Computed values

According to DFT-r2SCAN, MgTaF6 (P-1, No. 2) has an energy above hull of 72 meV/atom, a cohesive energy of 5.35 eV/atom, a density of 4.75 g/cm³ and a formation energy with spin-orbit coupling of -3.477 eV/atom. At the r²SCAN+rVV10 level, NiZrSnS3 (Cmcm, No. 63) shows a states at Fermi level with spin-orbit coupling of 0.06 per eV per atom. At the DFT-r2SCAN level, BaAl2Si2O8 (barium aluminum silicate) (P-3m1, No. 164) shows a mean electron effective mass of 0.58 electron masses. According to DFT-r2SCAN, HfP2 (hafnium diphosphide) (Pnma, No. 62) has a resistivity times mean free path along worst axis of 108 ×10⁻¹⁶ Ω m². At the DFT-r2SCAN level, SrMg9Pd3 (C2/m, No. 12) shows a resistivity times mean free path along worst axis of 19.7 ×10⁻¹⁶ Ω m². At the DFT-r2SCAN level, ScCoAl (P-62m, No. 189) shows a mean interband ε2 from 800 to 2500 nm of 50. According to DFT-r2SCAN, Nb5W5Mo2 (C2/m) has a width of hyperbolic range of 0.00 eV and a mean interband ε2 from 800 to 2500 nm of 38. According to r²SCAN+rVV10, SbAs3 (R3m, No. 160) has a field gradient Vzz (Sb) of -9.20 ×10²¹ V/m², a field gradient's asymmetry (Sb) of 0.00, a quadrupole coupling size (Sb) of 121 MHz and a highest NQR line (Sb) of 36.2 MHz. At the DFT-r2SCAN level, MgPtIn (P-62m, No. 189) shows a formation energy of -0.64 eV per atom. According to r²SCAN+rVV10, K2NaSmCl6 (P21/c, No. 14) has a mean electron effective mass of 14.00 electron masses. According to DFT-r2SCAN, Pd3PtIn2 (Cmmm, No. 65) has an elastic constant (C44) of 30.3 GPa, an elastic constant (C55) of 76.7 GPa and an elastic constant (C66) of 70.1 GPa. According to r²SCAN+rVV10, BaSn3As3 (R-3) has a nearest neighbours (Sn–As) of 2.71 Å and a nearest neighbours (Ba–As) of 3.26 Å. At the DFT-r2SCAN level, EuNiN (P42/mmc, No. 131) shows a site moments (Eu) of 6.50 μB, a site moments (Ni) of -0.61 μB and a site moments (N) of -0.26 μB. At the DFT-r2SCAN level, Gd(TeO3)Br (Pnma, No. 62) shows a mean electron effective mass of 3.30 electron masses. At the r²SCAN+rVV10 shifted to the HSE06 gap level, CH8BeF4LiNO (P21/c) shows an onset of direct absorption at 1 per μm of 8.41 eV, a calculated onset above band gap of 0.39 eV, an onset of direct absorption at 10 per μm of 9.87 eV, a direct absorption at 589 nm of 0.00 per μm and an efficiency of an ideal solar cell 0.5 μm thick by direct absorption of 0.0 %. At the DFT-HSE06 level, TlAgSeCl6 (P312, No. 149) shows a calculated band gap of 2.66 eV. According to DFT-r2SCAN, Lu2CoGa8 (P4/mmm, No. 123) has a formation energy of -0.46 eV per atom. At the r²SCAN+rVV10 level, LiAlBr4 (lithium aluminum bromide) (I-4, No. 82) shows a quadrupole coupling size (Al) of 0.297 MHz, a highest NQR line (Al) of 0.089 MHz, a field gradient Vzz (Br) of 27.2 ×10²¹ V/m², a field gradient's asymmetry (Br) of 0.34, a quadrupole coupling size (Br) of 203 MHz and a highest NQR line (Br) of 104 MHz. At the DFT-r2SCAN level, Mg2ScO2(BO3) (Pbam, No. 55) shows an electrons per atom (filled shells, Sc 3d) of 1.2, a band centre from the valence band top (filled shells, Sc 3d) of -2.24 eV, an electrons per atom (filled shells, B 2p) of 1.0, a band centre from the valence band top (filled shells, B 2p) of -4.30 eV, an electrons per atom (filled shells, O 2p) of 5.2 and a band centre from the valence band top (filled shells, O 2p) of -2.11 eV. At the DFT-r2SCAN level, Ti2RuGe2 (P4/mbm, No. 127) shows a colour CIELAB (L*) of 76, a colour CIELAB (a*) of -1, a colour CIELAB (b*) of 1 and a colour CIELAB (C*) of 2. At the DFT-r2SCAN level, Y6PtSn2 (P-62m, No. 189) shows a states at the Fermi level per eV per atom of its element (Y 4d) of 0.63, a states at the Fermi level per eV per atom of its element (Pt 5d) of 0.15, a states at the Fermi level per eV per atom of its element (Sn 5s) of 0.009 and a states at the Fermi level per eV per atom of its element (Sn 5p) of 0.29. At the DFT-r2SCAN level, Sr2Mg5Zn4 (C2/m, No. 12) shows a colour CIELAB (L*) of 87, a colour CIELAB (a*) of 0.00, a colour CIELAB (b*) of 4 and a colour CIELAB (C*) of 4. At the DFT-r2SCAN level, Cm2Ta2O7Cl2 (C2/m, No. 12) shows a nearest neighbours (Ta–O) of 1.91 Å, a nearest neighbours (Cm–O) of 2.37 Å and a nearest neighbours (Cm–Cl) of 2.86 Å. At the DFT-r2SCAN level, ordered In1.5Ga0.5Sn (Cmmm, No. 65) shows a unscreened plasma energy of free electrons of 7.67 eV, a least unscreened plasma energy over polarisations of 4.89 eV, a lowest plasmon of 11.98 eV, a plasmonic quality −ε1/ε2 at 633 nm of 1.1, a sunlight absorbed by an opaque piece of 18 % and a daylight through a 10 nm film of 12 %. At the r²SCAN+U level, Mn2FeCr3O8 (R-3m, No. 166) shows a nearest neighbours (Cr–O) of 2.00 Å, a nearest neighbours (Mn–O) of 2.02 Å and a nearest neighbours (Fe–O) of 2.03 Å. At the DFT-r2SCAN level, Rb3Sr2PtO6 (C2/m, No. 12) shows a net magnetic moment of 0.00 μB per atom. According to DFT-r2SCAN, TiIr2Pd (P4/mmm, No. 123) has a resistivity times mean free path along worst axis of 12.8 ×10⁻¹⁶ Ω m². At the DFT-r2SCAN level, C3H4BN2Cl3 (P-1, No. 2) shows a r2SCAN gap without the coupling of 4.78 eV. At the DFT-r2SCAN level, MgTa3Ru4 (Pmmm, No. 47) shows a mean interband ε2 from 800 to 2500 nm of 28. According to r²SCAN+rVV10, C7H8O2S (P21/c, No. 14) has a mean electron effective mass of 7.50 electron masses. According to DFT-r2SCAN, Sc2AlB2 (Cmmm, No. 65) has an electrons per atom (filled shells, Sc 3d) of 1.9, a band centre from the Fermi level (filled shells, Sc 3d) of -2.09 eV, an electrons per atom (filled shells, Al 3p) of 2.3, a band centre from the Fermi level (filled shells, Al 3p) of -2.56 eV, an electrons per atom (filled shells, B 2p) of 2.6 and a band centre from the Fermi level (filled shells, B 2p) of -3.37 eV. According to DFT-r2SCAN, Ca2PdCuP2 (P-6m2) has a formation energy of -1.06 eV per atom.